Simulation summary

Task: estimate the r²SCAN result for a dilute V solute in Al2Ti5N3 [R-3m].
Answer: solution energy of V -0.16 eV, E$_{sol}$(V) at the solubility limit 0.17 eV and ΔV per V atom -3.0 Å³

Task: estimate the r²SCAN result for a dilute V solute in Ru3Si [P4/mmm].
Answer: solution energy of V -1.29 eV, E$_{sol}$(V) at the solubility limit -0.04 eV and ΔV per V atom -0.5 Å³

Q: What does r²SCAN give for a dilute V solute in Nb5Si3 [P63/mcm]?
A: The solution energy of V is -0.42 eV, the E$_{sol}$(V) at the solubility limit is 0.11 eV and the ΔV per V atom is -6.2 Å³.

Task: estimate the r²SCAN result for a dilute V solute in MoRu3 [P63/mmc].
Answer: solution energy of V -0.29 eV, E$_{sol}$(V) at the solubility limit 0.45 eV and ΔV per V atom -2.0 Å³

Q: What does r²SCAN give for a dilute V dopant in β-tungsten monoboride [Cmcm, no. 63]?
A: The solution energy of V is -1.77 eV, the E$_{sol}$(V) at the solubility limit is -0.08 eV and the ΔV per V atom is -2.5 Å³.

Task: estimate the r²SCAN result for a dilute V dopant in AgTi$_4$C$_3$ [P6$_3$/mmc, no. 194].
Answer: solution energy of V 0.26 eV, E$_{sol}$(V) at the solubility limit 0.26 eV and ΔV per V atom -2.9 Å³

Task: estimate the r²SCAN result for a dilute V dopant in Ga$_3$Nb [I4/mmm, no. 139].
Answer: solution energy of V -0.68 eV, E$_{sol}$(V) at the solubility limit 0.38 eV, ΔV per V atom -4.6 Å³ and solute–vacancy binding energy of vanadium -0.02 eV

Q: What does r²SCAN give for a dilute V dopant in Nb$_5$TiC$_6$ [C2/m, no. 12]?
A: The solution energy of V is -0.70 eV, the E$_{sol}$(V) at the solubility limit is 0.51 eV and the ΔV per V atom is -3.7 Å³.